crystal, space group, case, method, remark, A_iso(⁸⁹Y) [MHz], A_dip(⁸⁹Y) (A∥ = A_iso + 2A_dip) [MHz]
cubic Y2O3, Ia-3, "Zn on Y's site, charge 0, spin 1/2, on the Y site with 6 O at a mean 2.28 Å, about C1 symmetry, nucleus: Y with 6 O at 2.22 to 2.33 Å, 2.33 Å from the atom with the most spin", r²SCAN on HSE06 geometries, "a lower, rearranged state exists; the isotropic part lacks core polarization", 6.26, -0.17